When FeCo$_{4}$Ni$_{7}$ (P$\bar{1}$, no. 2) is calculated with DFT (PBEsol), the electronic DOS in a window of about ±0.4 eV centered on the Fermi energy is 1.102 states/eV per atom, the spin polarisation of the electronic states near the Fermi level is -61.45 %, the VRH shear modulus G is 114.8 GPa, the Hill Young's modulus E$_{H}$ is 295.7 GPa, the largest single-site spin moment (m$_{max}$) is 2.689 Bohr magnetons and the Hill-averaged Poisson ratio is 0.287.

We ran optB88-vdW on a neutral vacancy on the Sc sublattice (next to 3 Au, 4 Ga and 1 Zn) in Sc$_{4}$AuZnGa$_{2}$ (R$\bar{3}$m, no. 166) (32-site supercell) and found that its electronic DOS in a window of about ±0.4 eV centered on the Fermi energy is 0.711 states/eV per atom.

When a neutral vacancy on the O sublattice (next to 2 Ti and 1 V) in TiVO$_{4}$ (Pmc2$_{1}$, no. 26) (24-site supercell) is calculated with DFT (PBEsol), the electronic DOS in a window of about ±0.4 eV centered on the Fermi energy is 0.306 states/eV per atom, the spin polarisation of the electronic states near the Fermi level is 50.36 %, the net spin magnetization integrated over the cell is 3.96 Bohr magnetons and the largest single-site spin moment (m$_{max}$) is 1.009 Bohr magnetons.

When Ir$_{4}$MgCd$_{2}$Si (Amm2, no. 38) is calculated with r2SCAN meta-GGA, the electronic DOS in a window of about ±0.4 eV centered on the Fermi energy is 0.370 states/eV per atom and the mixing enthalpy with respect to I4/mmm Ir$_{4}$Cd$_{3}$Si and I4/mmm Ir$_{4}$Mg$_{3}$Si is -10.39 meV per atom.